Simulation summary

r²SCAN+rVV10//rev-vdW-DF2 predicts that Al(C2H5)3Br* + TiBr3* -> Al(C2H5)2Br* + Ti(C2H5)Br3* on γ-TiAl(110) with Al termination (remark: the same calculation in rev-vdW-DF2 missed its lab check; the energy of spin polarization is rev-vdW-DF2's; the slab's lower magnetic state isn't used) has an activation barrier from the separately adsorbed reactants of 0.26 eV. HISS gives F on O's site in amorphous Ga-Zn oxide (Ga:Zn = 1:1) (at an O site originally bonded to Ga at 1.88 Å, Ga at 1.88 Å, Ga at 1.97 Å) (remark: a learned potential made the glass; not checked against measurements; one site in one model) a reaction energy of filling the O vacancy (negative if favourable) (from ½F2, charge 0 when empty and +1 when filled, Fermi level at the conduction band minimum) of -3.80 eV and a reaction energy of filling the O vacancy (negative if favourable) (from ½F2, charge +2 when empty and +1 when filled, Fermi level at the conduction band minimum) of -5.28 eV. RPBE//r²SCAN+rVV10 gives the reaction Mo(MeCp)(CO)2(NO) → Mo(MeCp)(CO)2* + NO* (Mo(MeCp)(CO)2(NO) = dicarbonyl(methylcyclopentadienyl)(nitrosyl)molybdenum) on bare Mo(110) (1.12 nm² cell) (remark: r2SCAN+rVV10 missed its lab check on barriers) a transition-state energy (relative to the separated reactants) of -1.97 eV. LAK on r²SCAN geometries gives a Zn atom (bonded to 4 O at 1.93 to 2.09 Å) in amorphous InGaZnO4 generated with a cooling rate of 270 K/ps (defect-free, quenched sample 4) (remark: such values missed their lab check; a learned potential made the glass; the sign means little, as η is near 1) a quadrupole coupling C_Q of ⁶⁷Zn of -18.6 MHz. LC-ωPBE-D3(BJ)/SMD//B3LYP-D4 gives Si–Si oxidation in SiH2(OH)–SiH(SiH3)2 (Si cluster model) by CH3COOOH(aq) (3 further explicit waters, etchant at 1 mol/L, multistep oxidation) (remark: this method missed its lab check; in ωB97M-V/SMD it lies below a neighboring minimum, so is no barrier from that side) a Gibbs energy of the first transition state relative to the separated reactants (Si-O forms and H transfer, 25 °C) of 71.1 kJ/mol and a Gibbs energy of the second transition state relative to the separated reactants (H transfer, 25 °C) of 70.4 kJ/mol. r²SCAN+rVV10 gives initially bare Ir(111), after adsorbing 11.8 Cl per nm² (0.76 nm² cell) (remark: a rebuilt layer, which a real surface needn't reach; this method missed its lab check on level shifts) a work function of 6.70 eV and a change in work function from the unmodified surface of 1.05 eV. r²SCAN + spin-orbit coupling predicts that Zr4Al3 in P6/mmm, no. 191 (remark: not checked against measurements) has an electron-phonon coupling constant λ of 0.300, a transport electron-phonon coupling constant λ_tr (along a) of 0.297, a transport electron-phonon coupling constant λ_tr (along c) of 0.336 and a logarithmic average phonon energy ω_log of 19.9 meV. optB88-vdW on rev-vdW-DF2 geometries gives an ordered monolayer of the alcohol C18H38O (R-OH → RO* + ½ H2, R = octadecyl) on unmodified ruthenium (0001) (4.54 molecules per nm², 2 per cell) (remark: this kind of calculation missed its lab check; such changes were mostly too negative; noisy by about 0.05 eV) a change in work function on coating of -1.80 eV. HSE gives a P_O center in α-Al2O3 (net spin 1 μB at charge +2 and 0 μB at charge +1, in a metastable form at charge +1) (remark: one charge is never the lowest (negative U); such values missed their lab check) an emission width at 0 K (electron capture at charge +2) of 0.73 eV and an emission width at 0 K (hole capture at charge +1) of 0.64 eV. RPBE//r²SCAN+rVV10 gives the reaction SiHCl* → Si* + HCl(g) (elimination from an adsorbed fragment; the group's Cl leaves with one of its own H atoms) bridging the two atoms of one dimer (Si and Si) on otherwise clean Si(001)-2×1 (2.36 nm² cell) (remark: not checked against measurements; its electronic state is in doubt; the path was followed in a higher electronic state; the products lie above the transition state; the saddle covers only part of the step) an activation barrier of 0.89 eV. GGA-PBEsol gives Ruddlesden-Popper Sr4Ti3O10 ((001) film at +1% biaxial strain, space group Fmm2, the ideal Ruddlesden-Popper cell's axes a ≤ b) (remark: not checked against measurements; functionals disagree on whether it's polar; the cell is polar, so this may be a frozen ferroelectric's response; its symmetry isn't settled) an ionic polarization from formal charges of 10.0 μC/cm². r²SCAN+rVV10 gives the reaction [C5H7O2]* + HfCp2Me2 → Me* + [C5H7O2]Hf(C5H5)2Me (HfCp2Me2 = bis(cyclopentadienyl)dimethylhafnium) at a full inhibitor layer of acetylacetone (enol) (bound by Hacac + NH2* → C5H7O2* + NH3; 3.4 per nm²), less one molecule per cell, on amorphous Si3N4 with 4.3 NH2 and 4.3 NH per nm² (1.16 nm² cell) (remark: not checked against measurements; from a constrained structure, not a true saddle; its edge-sharing tetrahedra may be unusually reactive; one patch of a glass that a learned potential made; the slab has a lower form) a transition-state energy (relative to the separated reactants) of 3.65 eV and an activation barrier (from the adsorbed state) of 4.46 eV. transition-state theory on r²SCAN+rVV10 gives the reaction O-H* + Ru(EtCp)2 → O-Ru(EtCp)* + EtCpH (Ru(EtCp)2 = bis(ethylcyclopentadienyl)ruthenium) at a full inhibitor layer of tris(dimethylamino)(methyl)silane (bound by SiMe(NMe2)3 + H* → SiC5H15N2* + C2H7N; 1.4 per nm²) on amorphous SiO2 with 4.1 OH per nm² (1.45 nm² cell, gas at 10 Pa) (remark: not checked against measurements; one patch of a glass that a learned potential made; the slab has a lower form; with estimated vibrations) a Arrhenius activation energy of the reaction from the adsorbed state (250 °C) of 2.44 eV, a log10 of the prefactor of the reaction from the adsorbed state in s⁻¹ (250 °C) of 11.1, a log10 of the rate constant of the reaction from the adsorbed state in s⁻¹ (250 °C) of -12.5, a log10 of the reverse rate constant in s⁻¹ (250 °C) of 3.8, a Arrhenius activation energy of desorption of the gaseous product (250 °C) of 1.57 eV and a log10 of the prefactor of desorption of the gaseous product in s⁻¹ (250 °C) of 17.7. GGA-PBEsol gives Co in P63/mmc (in compression along [10-10], other stresses relaxed) a lowest phonon frequency (over a small supercell's wavevectors without the translations, negative if imaginary, at 8% compressive strain) of 2.34 THz. HSE predicts that the C_O–H_i center in monoclinic Ga2O3 (in its lowest form at each charge) (remark: its two charges lie on unlike sites or axes; not checked against measurements) has a transition level above the valence band top at a hydrostatic volume change of -1.5% (+1/-1) of 2.627 eV, a transition level above the valence band top at a hydrostatic volume change of +1.5% (+1/-1) of 2.629 eV, a transition level above the valence band top at +2% biaxial strain in the (001) plane (+1/-1) of 2.701 eV, a transition level above the valence band top at -1% strain under uniaxial stress along [100] (+1/-1) of 2.587 eV and a transition level above the valence band top at +1% strain under uniaxial stress along [100] (+1/-1) of 2.664 eV. transition-state theory on rev-vdW-DF2//r²SCAN+rVV10 gives the reaction BuSH → SBu* + H* (by S-H scission; BuSH = butanethiol) on bare Cu(110) slab (1.08 nm² cell, gas at 10 Pa) (remark: this method missed its lab check on sticking probabilities; assumes that the H is carried off) a log10 of the net rate per site in s⁻¹, ignoring competing reactions (150 °C) of 4.4, a log10 of the net rate per site in s⁻¹, ignoring competing reactions (250 °C) of 4.4, a log10 of the net rate per site in s⁻¹, ignoring competing reactions (350 °C) of 4.3 and a log10 of the net rate per site in s⁻¹, ignoring competing reactions (450 °C) of 4.3. rev-vdW-DF2 gives Ta in place of one Mo atom 1.1 Å below the Si-terminated tetragonal MoSi2(112) surface a height of Ta above the clean surface's top atoms of -1.03 Å, a displacement of Ta from the lattice site of 0.11 Å, a distance from Ta to the nearest Si of 2.55 Å, a Bader charge of Ta of 0.77 e and a largest displacement of a host atom of 0.10 Å. LAK on r²SCAN geometries predicts that the O atom (of those within 4 Å) whose 1s level changes most at interstitial H (charge -1) in amorphous InGaZnO_x (In/Ga/Zn molar ratio 4/1/1) (remark: such values missed their lab check; a learned potential made the glass; some sites aren't minima in HSE06; some sites include a lasting rearrangement of the glass; most sites probably have a lower form) has a size of the quadrupole coupling C_Q of ¹⁷O (mean over 16 sites) of 3.28 MHz, a size of the quadrupole coupling C_Q of ¹⁷O (lowest of 16 sites) of 1.51 MHz, a size of the quadrupole coupling C_Q of ¹⁷O (highest of 16 sites) of 5.89 MHz, a scatter (1σ) of the size of the quadrupole coupling C_Q of ¹⁷O (over 16 sites) of 1.40 MHz, a size of the quadrupole coupling C_Q of ¹⁷O (mean over the 3 sites where it's bonded to 2 In and 1 Zn) of 2.91 MHz and a size of the quadrupole coupling C_Q of ¹⁷O (mean over the 3 sites where it's bonded to 4 In) of 2.49 MHz. r²SCAN+rVV10 gives Al,Nb-codoped polar orthorhombic HfO2 (Pca2₁) with 6.25% Al and 6.25% Nb on the cation sites ((001) film at -2% biaxial strain, one quasi-random Hf28Al2Nb2O64 cell, single domain, axis 1 the long one and 3 along the polarization as counted from fluorite) (remark: not checked against measurements) a piezoelectric constant e33 of -0.79 C/m², a piezoelectric constant e31 of -1.30 C/m², a piezoelectric constant e32 of -1.59 C/m², a piezoelectric constant e15 of -0.19 C/m² and a piezoelectric constant e24 of 0.66 C/m². ωB97M-V//ωB97X-D3(BJ) predicts that gaseous LaBr (name: lanthanum monobromide) (remark: a ground state's spin is unsure; spin-contaminated; not a one-electron transition, so may not be a spectrum's first strong band) has a vertical ionization energy of 5.63 eV. rev-vdW-DF2 gives Mo-site Ta paired with a neighbouring S vacancy in free-standing ML 2H-MoS2 (remark: not checked against measurements) a formation energy when neutral (from bcc Ta, bcc Mo and α-S) of 2.55 eV. PBEsol (partly with r²SCAN force constants) + T-matrix gives Ir on C's site in C in Fd-3m (charge +1) (remark: not checked against measurements; from a small supercell, whose images affect the defect strongly) a resonant phonon-scattering frequency of 4.8 THz. HSE06 on r²SCAN+rVV10 geometries predicts that rock salt Zn0.67Mg0.33O with uncompensated vacancies on 6.25% of the O sites (stress-free, one quasi-random Zn32Mg16O45 cell) (remark: not checked against measurements) has a highest filled level relative to the wurtzite phase's (aligned at the anions) of 1.55 eV and a lowest empty level relative to the wurtzite phase's (aligned at the anions) of -0.28 eV. GGA-PBEsol predicts that anatase TiO2:Sc,W (2 Sc and 1 W at Ti sites, 8-formula-unit cell) (lowest arrangement found, stress-free, space group P1, the ideal anatase cell's axes a ≤ b) (remark: not checked against measurements) has a lattice constant a of 3.819 Å, a lattice constant b of 3.826 Å, a lattice constant c of 9.796 Å, a volume per formula unit of 35.79 Å³ and a largest deviation of a cell angle from 90° of 0.2 degrees. r²SCAN predicts that a Sn_La center in hexagonal La2O3 (charge -1) has a Bader charge of La (mean over 2 atoms 3.8 Å from the defect's centre) of 2.09 e, a Bader charge of La (mean over 3 atoms 3.9 Å from the defect's centre) of 2.08 e and a Bader charge of O (one atom 5.5 Å from the defect's centre) of -1.36 e. ωB97M-V//r²SCAN+rVV10 predicts that an inhibitor layer of ethanethiol (bound by EtSH + OH* → C2H5S* + H2O) on amorphous HfO2 with 6.7×10¹⁴ OH/cm² (1.19 nm² cell) (remark: r2SCAN+rVV10 missed its lab check on layers' densities and losses; one patch of a glass that a learned potential made) has a reaction energy per added molecule (from 0 to 0.8 per nm²) of 0.03 eV, a reaction energy per added molecule (from 0.8 to 1.7 per nm²) of -0.01 eV, a reaction energy per added molecule (from 1.7 to 2.5 per nm²) of -0.16 eV, a reaction energy per added molecule (from 2.5 to 3.3 per nm²) of 0.21 eV and a reaction energy per added molecule (from 3.3 to 4.2 per nm²) of 0.45 eV. ωB97X-D3(BJ) gives gaseous GeHI2⁺ (singlet, cation of: diiodogermyl radical) a Hirshfeld charge on the Ge atom of 0.50 e, a Hirshfeld charge on the H atom of 0.04 e and a Hirshfeld charge on each I atom of 0.23 e. r²SCAN+rVV10 predicts that a full inhibitor layer of chlorotrimethylsilane (bound by SiMe3Cl → SiC3H9* + Cl*) on bare W(110) slab (1.48 nm² cell, 2.0 molecules per nm²) (remark: its electronic state is in doubt) has a work function of 3.50 eV. ωB97M-V//ωB97X-D3(BJ) predicts that the gas-phase dissociative ionization e⁻ + Al(iPr)Cl2 → AlCl2⁺ + iPr + 2 e⁻ (remark: not checked against measurements) has a thermochemical threshold energy at 0 K of 10.93 eV. rev-vdW-DF2 predicts that RhF* dissociation to Rh* and F* on Rh(111) at a preadsorbed B coverage of 23.8 nm⁻² (1.01 nm² cell) (remark: this method puts whole depositions too far uphill; the surface itself rearranges; a bond is so stretched that an adsorbate may be little more than its pieces; the layer rearranges into a lower form than its reference; an adsorbed state may be short-lived; the layer has a lower arrangement that the search missed) has a reaction energy (each species adsorbed separately) of -1.42 eV. ωB97M-V//ωB97X-D3(BJ) gives the gas-phase dissociative ionization e⁻ + TaH5 → TaH4 + H⁺ + 2 e⁻ (remark: not checked against measurements) a thermochemical threshold energy at 0 K of 16.08 eV. r²SCAN+rVV10 with HSE06 band edges gives Ge on As's site in alpha-As2Te3 in C2/m (on the 4i site with 6 Te neighbours at a mean 2.87 Å) (remark: a further charge may be stable; this method missed its lab check) a highest stable charge of 1 e and a lowest stable charge of -1 e.